DFT results

crystal; space group; theory; formation energy from the elements [eV atom⁻¹]
orthorhombic MoIrSi; Imma; hybrid DFT (HSE06); -0.36
MnRu2As; Fm-3m; hybrid DFT (HSE06); -0.33